Computed values

formula  symmetry  system  functional  remark  maximum zone-center phonon frequency (no LO-TO splitting) [cm-1]
NbSiC2  P3m1  -  PET-OMat-S (machine-learned potential)  without LO-TO splitting  759
Ge4Si3Ta  Amm2  -  GFN1-xTB (tight binding)  without LO-TO splitting  341
In4AlSb4As  Imm2  -  PET-OMat-S (machine-learned potential)  without LO-TO splitting  298
ScTeCl  -  sheet, +3% biaxial strain in its plane  PET-MAD-S 1.6 (machine-learned potential)  without LO-TO splitting  284